Computed values

compound, case, functional, remark, stable charge state across the Si0.75Ge0.25 band gap [e]
C on Si's site near the interface of SiO2 on Si0.75Ge0.25(001) strained to Si, "interface 1, depth 1.1 Å into a-SiO2, 4 oxygen neighbors", r²SCAN, one site in one model; shallow levels aren't counted, 0.00